{"compound": "Ag3VSe4", "space_group": "No. 215", "system": "(100) facet", "method": "r2SCAN+rVV10", "remark": "may be polar", "surface energy per unit area [J/m²]": 0.49}
{"compound": "Zr2Rh2GeTe", "space_group": "P-4m2", "method": "GGA-PBEsol", "ρ_calc [g/cm³]": 8.37, "energy relative to competing phases [meV per atom]": 31}
{"compound": "HfCu", "space_group": "P4/nmm", "method": "r²SCAN", "elastic shear modulus [GPa]": 58, "Young's modulus of elasticity [GPa]": 152}
{"compound": "cubic BaCl2", "space_group": "Fm-3m", "method": "r2SCAN+rVV10", "pressure coefficient of the mean refractive index [10⁻³ per GPa]": 13.72, "maximum stress-optic constant C [per TPa]": 7.10, "max. AOFM for longitudinal acoustic waves [10⁻¹⁵ s³/kg]": 6.39, "maximum Brillouin figure of merit n⁷p²/(ρv) [10⁻⁹ m² s/kg]": 154.6}
{"compound": "RbCuMg3Te4", "space_group": "C2/m", "method": "HSEsol", "magnetization M [μB per atom]": 0.00}
{"compound": "ScTa3O6", "space_group": "No. 148", "method": "r²SCAN", "elastic shear modulus [GPa]": 62, "Young's modulus of elasticity [GPa]": 164}
{"compound": "ordered Hg0.8Zn0.2Br2", "space_group": "No. 166", "system": "wavelength: 355, thickness: 2000, diameter: 50, bias: 3, gap: HSE06, bands: semilocal, shift: 0.22", "method": "HSE06, with r2SCAN's spin-orbit correction and a shift set by hand", "remark": "with an input set by hand", "calculated band gap energy Eg of the photodiode material [eV]": 2.85}
{"compound": "CuGe2O5", "space_group": "No. 62", "method": "HSE", "calculated band gap Eg [eV]": 4.33}
{"compound": "Hf5C4Cl2", "space_group": "No. 164", "method": "r²SCAN", "volume per atom [Å³ per atom]": 15.1}
{"compound": "MgAlPS", "space_group": "No. 156", "method": "HSE", "formation energy per atom [eV/atom]": -1.11}
{"compound": "NiCu3Zn2", "space_group": "P4/mmm", "method": "GGA-PBEsol", "line resistivity at 8 nm linewidth and 300 K (square cross-section) [μΩ·cm]": 14.5}
{"compound": "LiCuSb", "space_group": "No. 187", "method": "r²SCAN", "magnetization M [μB per atom]": 0.00}
{"compound": "WAsS2", "space_group": "No. 143", "method": "r2SCAN+rVV10", "formation energy per atom [eV/atom]": -0.67}
{"compound": "LiMnFeSiN4", "space_group": "I-4", "method": "r²SCAN", "remark": "the magnetic order is undecided", "magnetization M [μB per atom]": 0.25}
{"compound": "SiSe", "space_group": "P63mc", "method": "HSE", "calculated Eg^dir [eV]": 2.76, "ρ_calc [g/cm³]": 2.69, "energy relative to competing phases [meV per atom]": 456}
{"compound": "ZnPbP8", "space_group": "No. 129", "method": "r²SCAN", "magnetization M [μB per atom]": 0.00}
{"compound": "Ag2CdSiTe4", "space_group": "No. 82", "method": "HSE06+D3", "calculated band gap Eg [eV]": 1.64}
{"compound": "TiTaO4", "space_group": "No. 26", "system": "(021) facet", "method": "GGA-PBEsol", "surface energy per unit area [J/m²]": 0.52}
{"compound": "InGe2Te", "space_group": "P-3m1", "method": "r2SCAN+rVV10", "elastic shear modulus [GPa]": 23, "Young's modulus of elasticity [GPa]": 56}
{"compound": "Sc6N5", "space_group": "No. 12", "method": "r²SCAN", "volume per atom [Å³ per atom]": 12.6}
{"compound": "Zr2CO", "space_group": "I41/amd", "method": "r²SCAN", "compression modulus [GPa]": 214}
{"compound": "Mg2AlF7", "space_group": "C2/m", "system": "temperature: 300, grain: 20", "method": "Boltzmann equation in r2SCAN", "lattice thermal conductivity (κxx + κyy + κzz)/3 at 300 K (r2SCAN, BTE) [W/m-K]": 7.56, "300 K lattice thermal conductivity (LTC) in the lowest-κ direction from r2SCAN Boltzmann transport calculations [W/m-K]": 3.32, "max/min LTC anisotropy at 300 K (DFT-r2SCAN + BTE)": 3.63, "mean relative phonon linewidth at 300 K (BTE, r2SCAN) [%]": 2.74, "relative coherence contribution to the lattice thermal conductivity at 300 K (BTE, r2SCAN) [%]": 7.85, "r²SCAN κl,avg at T = 300 K and grain size d = 20 nm [W/m-K]": 4.1}
{"compound": "Nb11VO12", "space_group": "No. 139", "method": "r2SCAN+U", "volume per atom [Å³ per atom]": 12.4}
{"compound": "Hf2MoRe", "space_group": "No. 225", "method": "r²SCAN", "remark": "the magnetic order is undecided", "magnetization M [μB per atom]": 0.11}